Simulation summary

monoclinic (P21/c) Hf0.5Zr0.5O2 with Si on 6.25% of the cation sites, clamped to the polar phase's (111) plane at -2% biaxial strain, in its own lowest orientation, one quasi-random Hf15Zr15Si2O64 cell | r2SCAN+rVV10 (remark: the monoclinic phase is strongly distorted) | mean Born dynamical charge of Si: 4.14 e | mean Born dynamical charge of Hf: 5.19 e | mean Born dynamical charge of Zr: 5.26 e | mean Born dynamical charge of O: -2.58 e
polar orthorhombic (Pca21) HfO2 with Si on 6.25% of the cation sites, film orientation (001), -1% biaxial strain, Hf30Si2O64 simulation cell, one quasi-random structure | r2SCAN+rVV10 | mean Born dynamical charge of Si: 4.37 e | mean Born dynamical charge of Hf: 5.18 e | mean Born dynamical charge of O: -2.57 e